First-principles data

With r²SCAN ΔSCF on r²SCAN+rVV10 geometries, we obtain for a Cl atom (in ClSi; bonded to Si, and to Hf of the surface) of reacted SiCl2 (split into ClSi (on Hf and O) and Cl (on Hf)) on surface-hydroxylated m-HfO$_2$($\bar{1}$11) (2.3 OH_t and 2.3 OH_br per nm²) (adsorbed at a surface density of 0.76 × 10¹⁴ per cm²) (remark: its lab check passed, but had no case like this; other products may be lower) a Cl 2p3/2 BE (vs. E$_{vac}$ of the adsorbate-free surface, one-point calibration to experiment) of 204.28 eV.